DFT results

| Formula | Space group | Case | Method | Remark | Result |
|---|---|---|---|---|---|
| Ca2CdAsBi | Cmc21 | (100) surface, 4.5 Å film | GGA-PBEsol | - | electron affinity 3.62 eV |
| SnGa2Mn2 | - | (0001) surface slab, thickness ≈ 15 Å, indices referred to the ordered cell, Al substituted for the outermost Ga | GGA-PBEsol | - | density of states within about 0.2 eV of the Fermi level 0.683 states/eV per atom; spin polarisation near the Fermi level -36.96 %; largest spin moment on one atom 2.614 μB |
| Pt2AgS3 | P-3m1 | neutral Pt-on-Ag antisite, 36-atom cell | HSE12 | - | net spin moment of the cell 3 μB; largest spin moment on one atom 0.869 μB |
| Al2Nb2Hf | P4/mbm | silicon-on-aluminum substitution (Si_Al), 1/12 substitution | rVV10 | doubtful: it includes the strain energy of another functional's geometry | substitution energy -1.02 eV |